{"compound": "HBr/TiO2(110) (rutile, 7.8 molecules nm⁻² adsorbed on the clean surface)", "system": "surface area of 1.15 nm² per cell", "method": "r2SCAN+rVV10", "remark": "a rebuilt layer, which a real surface needn't reach; from a provisional projection; sensitive to the slab's thickness", "mean Br-Ti ICOHP (added Br bonded to 1 Ti) [eV]": -3.33, "mean Br-Ti bond order ICOBI (added Br bonded to 1 Ti)": 0.76}